First-principles data

Q: What does r²SCAN+U give for VCr$_{2}$F$_{6}$ (space group C2)?
A: The mass per unit volume is 3.93 g/cc and the E$_{hull}$ (compound itself excluded from the hull) is 61 meV/atom.

Q: What does r²SCAN+rVV10 give for MgCa$_{4}$Sb$_{4}$ (space group Cmce)?
A: The mass per unit volume is 4.29 g/cc, the E$_{hull}$ (compound itself excluded from the hull) is 57 meV/atom and the cohesive energy is 3.45 eV per atom.